Computed values

Compound  System  Method  Remark  Closest approach d_min of the incident particle to any Ge atom [Å]  Closest approach d_min of the incident particle to any Si atom [Å]  Maximum E_recoil over all Si atoms of the slab [eV]  Maximum E_recoil over all Ge atoms of the slab [eV]
clean Si0.5Ge0.5(100) p(2x2) slab with tilted dimers  one impact of a neutral 35 eV Ar atom, incident along the normal, aimed at a point 0.1 Å from the highest Si atom, on a line that passes 0.10 Å from Si 0.9 Å below the top and 1.97 Å from Ge 3.1 Å below the top, slab at 0 K  r2SCAN molecular dynamics  one trajectory, not a mean  2.39  1.42  26.78  13.68